When CoGeS3 (C222_1) is calculated with r²SCAN, under hydrostatic pressure, the bulk modulus B under hydrostatic conditions is 39 GPa.
When N2O7Pt (P312) is calculated with r²SCAN+rVV10, the magnetic moment per atom is 0.00 μB/atom.